Q: What does HSE06 give for Cu$_9$NiPt$_2$ in Cmmm (+4.5% biaxial strain in the (001) plane)?
A: The calculated band gap is 0.00 eV.

Task: estimate the GLLB-SC result for Cl$_8$Hg$_2$K$_2$Pd in C2/m.
Answer: calculated band gap 3.41 eV